interstitial hydrogen near the interface between amorphous Al₂O₃ and the underlying amorphous InGa₃Zn₂O₈, within amorphous InGa₃Zn₂O₈, 4.0 Å off interface 1, attached to 1 O in charge state q = +1, to 1 Ga and 1 Zn in charge state q = -1 by DFT-HSE06 (remark: one site in one model; one charge is only metastable; the glass itself may hold the carrier; includes a wider rearrangement of the stack; this method missed its lab check) -> ε(+1/-1) − E_VBM, a-InGa₃Zn₂O₈ 3.50 eV, depth of the (+1/-1) defect level below the conduction band edge of amorphous InGa₃Zn₂O₈ -0.64 eV, ε(+1/-1) − E_VBM, a-Al₂O₃ 3.26 eV, depth of the (+1/-1) defect level below the conduction band edge of amorphous Al₂O₃ 2.18 eV